ωB97M-V/SMD//B3LYP-D4 gives the solution-phase reaction NH2OH + SiH(OH)(SiH3)2 → Si(OH)(ONH2)(SiH3)2 + H2 (solvent: water) (undissociated species, c = 1 mol/L, pure H2O as implicit solvent only) (remark: checked against only a few measurements) a Gibbs energy of reaction at 25 °C of -66.1 kJ/mol and an electronic energy of reaction of -66.8 kJ/mol.

ωB97M-V/SMD//B3LYP-D4 predicts that the aqueous reaction H5FO9Si6 (SMILES F[Si]12O[SiH]3O[SiH]4O[SiH](O3)O[SiH](O[SiH](O4)O1)O2) + H2O → H7FO10Si6 (SMILES O[SiH]1O[SiH]2O[SiH](O1)O[SiH]1O[SiH](O2)O[Si](O)(F)O1) (undissociated species, c = 1 mol/L, pure H2O as implicit solvent only) (remark: checked against only a few measurements) has a Gibbs energy of reaction at 25 °C of 9.4 kJ/mol and an electronic energy of reaction of -18.9 kJ/mol.

ωB97M-V/C-PCM//B3LYP-D4 gives the solution-phase reaction HF + Ge(OH)3(NHGeF3) → GeF4 + Ge(OH)3(NH2) (solvent: water) (undissociated species, c = 1 mol/L, pure H2O as implicit solvent only) (remark: checked against only a few measurements) a Gibbs energy of reaction at 25 °C of 1.9 kJ/mol.

ωB97M-V/SMD//B3LYP-D4 predicts that the solution-phase reaction HCl + Se(GeH3)(GeH2OH) → SeH(GeH3) + GeH2Cl(OH) (solvent: water) (undissociated species, c = 1 mol/L, pure H2O as implicit solvent only) (remark: checked against only a few measurements) has a Gibbs energy of reaction at 25 °C of -24.9 kJ/mol and an electronic energy of reaction of -17.4 kJ/mol.

LC-ωPBE-D3(BJ)/SMD//B3LYP-D4 gives the solution-phase reaction Cl2 + Si(OH)2(SiH3)2 → SiCl(OH)2(SiH3) + SiH3Cl (solvent: water) (undissociated species, c = 1 mol/L, pure H2O as implicit solvent only) (remark: checked against only a few measurements) a Gibbs energy of reaction at 25 °C of -391.1 kJ/mol.

DLPNO-CCSD(T)/CBS//B3LYP-D4 plus ωB97M-V/SMD solvation gives H3PO4(aq) + Si(OH)2(CF3)(OSiH3)(aq) → Si(OH)2(CF3)(OP(O)(OH)2)(aq) + SiH3(OH)(aq) (undissociated species, c = 1 mol/L, pure H2O as implicit solvent only) (remark: checked against only a few measurements) a Gibbs energy of reaction at 25 °C of 20.6 kJ/mol.